| crystal | symmetry | functional | remark | average DOS within approximately ±0.4 eV of the Fermi level [states/eV per atom] |
|---|---|---|---|---|
| Cs2Sr8Si3S5 | Fmm2 | RPBE | doubtful | 0.460 |